DFT results

PBEsol on r2SCAN+rVV10 geometries predicts that rutile-structured TiO2 ((110)-oriented film under 0% epitaxial strain, P42/mnm symmetry, axes of the ideal rutile cell, a ≤ b) (remark: not checked against measurements) has a mean Ti Born charge Z* parallel to a of 6.29 e, an average Born effective charge of Ti along the b axis of 6.29 e, an avg. Ti Born effective charge (BEC, cc component) of 7.65 e, a mean O Born charge Z* parallel to a of -3.14 e, an average Born effective charge of O along the b axis of -3.14 e and an avg. O Born effective charge (BEC, cc component) of -3.83 e.